Simulation summary

Formula & Space group & Functional & Hole mass (in the ab plane) [m_e] & Hole mass (along c) [m_e] \\
\hline
SrLa2Sc2O7 & I4/mmm & DFT-r2SCAN & 4.1 & 1.7 \\